DFT results

compound & system & method & remark & result \\
\hline
Ti at the coincidence interface of Ir(111) with Ti(0001) & solute coverage 1 atom per 1.02 nm², 16:13 coincidence cell, 13.9° rotation, Ti strained 2.7% and 2.7% & GGA-PBEsol & not checked against measurements; an idealized interface, with no sites tried inside the Ti; the interface's composition is only metastable & E$_{seg}$ at the most favorable segregation site, relative to a substitutional site in bulk Ir (negative if bound) 0.16 eV \\
aqueous cleavage of the Si-H bond of SiF3-H by F⁻ with NH4⁺ & reactants plus 3 explicit H2O, preformed etchant complex conc. 1 M, associative mechanism & LC-ωPBE-D3(BJ)/SMD//B3LYP-D4 & this method missed its lab check; the change with temperature is unreliable & base-10 logarithm of the per-bond Eyring rate in s⁻¹ at 80 °C and a pre-associated etchant concentration of 1 mol L⁻¹ 3.5 \\
a-InGaO (In:Ga = 1:1) & O atom (bonded to 2 In and 1 Ga; 2.90 Å from the defect) at an O vacancy (charge 0; the missing O was bonded to 2 In and 2 Ga; nearest metals In at 2.0 Å, Ga at 2.0 Å, Ga at 2.4 Å, In at 2.9 Å and In at 3.4 Å) & LAK on r²SCAN geometries & such values missed their lab check; a learned potential made the glass; the sign means little, as η is near 1 & ¹⁷O quadrupolar coupling constant C_Q 4.96 MHz \\
hydrogen interstitial (H_i) in amorphous In-Sn oxide with In:Sn = 5:1 & q = +1, O–H group with O–In = 2.16, 2.24, 2.27 Å and H···O = 1.73 Å to the next O & r²SCAN & a learned potential made the glass; this method's wavenumbers just missed their lab check & harmonic ν(O-H) 3142 cm^-1; O–H bond distance 0.996 Å; q$_{Bader}$(H) 0.61 e \\
non-crystalline Na$_2$Si$_2$O$_5$ & one He atom, guest in the most stable position of one cell, its centre 2.51 Å from the nearest atom of the empty glass, nearest guest–host pair He–Na at 2.54 Å & PBE0-D3(BJ) on r²SCAN+rVV10 geometries & not checked against measurements; a learned potential made the glass & E$_{sol}$ (vs. free gas, < 0 if bound) -0.02 eV \\
the reaction Rh(C2H4)2(Cp)* → Rh(C2H4)(Cp)* + C2H4* on Rh(211) precovered with 11.2 H per nm² & 1.78 nm² cell & harmonic transition-state theory on rev-vdW-DF2 & this method missed its lab check on clean surfaces' barriers; may be too fast, as any rise to the separated fragments isn't counted; further bonds break past the saddle & decadic logarithm of the reactive sticking coefficient at 300 °C in the absence of blocking by the layer 0.0 \\
zincblende Al$_{0.75}$Sc$_{0.25}$N with 4.17% of the anion sites occupied by P & relaxed lattice parameters and positions (zero stress), one Al$_{36}$Sc$_{12}$P$_2$N$_{46}$ SQS, no configurational averaging & GGA-PBEsol & not checked against measurements & energy relative to the wurtzite phase 96.5 meV per formula unit \\
single Ni atom adsorbed on a two-monolayer pseudomorphic Ni film on Ru(0001) & - & transition-state theory on RPBE & not checked against measurements; it's partly embedded in the top layer; the added element's arrangement is assumed; the prefactor is assumed, and may be tenfold off & site-to-site jump frequency per path along the easiest direction at 25 °C 6.4e+06 s⁻¹; site-to-site jump frequency per path along the easiest direction at 100 °C 1.3e+08 s⁻¹; site-to-site jump frequency per path along the easiest direction at 250 °C 4.2e+09 s⁻¹; site-to-site jump frequency per path along the easiest direction at 400 °C 3.1e+10 s⁻¹ \\
the reaction HCl* → Cl* + H* on Si-terminated IrSi(011) (axes b < a < c) precovered with 8.9 Cl per nm² & 1.57 nm² cell & rev-vdW-DF2 & not checked against measurements & energy change of the surface reaction, each species adsorbed on its own -0.76 eV \\
strontium- and silicon-codoped wurtzite AlN, with 12.5% and 12.5% of cation sites occupied, respectively & unstressed, one Al$_{36}$Sr$_6$Si$_6$N$_{48}$ SQS, uniform polarity inversion across the flat-layer hexagonal state & r²SCAN & not checked against measurements & energy barrier to polarisation reversal, ΔE$_b$ 357.8 meV per formula unit; energy of the polarization-reversed state with respect to the starting state, for a fixed dopant arrangement -11.4 meV per formula unit; switched charge density along c divided by two (P$_s$) 128.0 μC cm⁻² \\
HfF$_4$ (100) surface & ligand transfer F* + SiCl2(CH3)2 → Cl* + SiFCl(CH3)2, which hands Cl to a top Hf atom (originally bonded to 6 F), 1.52 nm^2 surface supercell & r²SCAN+rVV10 & not checked against measurements & energy of the most stable bound configuration located relative to reactants at infinite separation -1.37 eV; reaction energy from the most strongly bound state found to the separated products 1.14 eV \\
α-cristobalite SiO$_2$(101) surface with 4.9 single silanol groups per nm² & N atom (in C4H12NO3Si; bonded to H, C and Si; accepting an H bond from O, donating an H bond to O) of the adsorbed product of the step O-SiH2(NHtBu)* + O3 → O-SiH(NHtBu)(OOOH)* (earlier: SiH2(NHtBu)2 binds at O-H and loses NHtBu as tBuNH2), areal coverage of 0.61 per square nanometer & HSE06 ΔSCF on r²SCAN+rVV10 geometries & its lab check passed, but had no case like this; the product may have lower forms & N 1s binding energy (referenced to the vacuum level of the adsorbate-free surface, calibrated to one measured line) 404.27 eV \\